Computed values

Formula, Symmetry, System, Method, Volume per atom [Å^3/atom]
Hf₃ScZr₂, P-62m, -, r2SCAN meta-GGA, 22.9
Br₂CsRb, R-3m, -, r²SCAN0+SOC, 44.8
Al₄InP₅, R3m, -, BLYP+D3(BJ), 21.5
CaCdS₄Zn₂, Amm2, -1.5% uniaxial strain along [100], r2SCAN meta-GGA, 23.4
Na2Al2Po3Te, Fmm2, -, PET-MAD-S 1.6 (machine-learned potential), 31.4
InGa3AsSb3, Cm, at 1.5 GPa, r2SCAN meta-GGA, 22.8
GeSi₄, C2/m, -, PET-OMat-S (machine-learned potential), 21.0
LaAu4In, F-43m, -, SOGGA, 20.2
As₂SiSn, I-42d, -, AM05, 23.3
MgHfRhGa, F-43m, -, revTPSS, 16.5
Ge₂Sn, P-3m1, +1% biaxial strain in the (0001) plane, PET-OMat-S (machine-learned potential), 28.5
ZrRhCo4, F-43m, -, GGA-PBEsol, 12.5
NiTi₃, P4/mmm, -, HSE06 hybrid DFT, 15.1
zinc-blende SiGe, F-43m, +2.4% uniaxial strain along [001], MS2, 21.6
Be₂Cd₂SSe₃, Amm2, -, r2SCAN meta-GGA, 21.7
MgPbSSe, C2/m, -, vdW-DF2, 25.5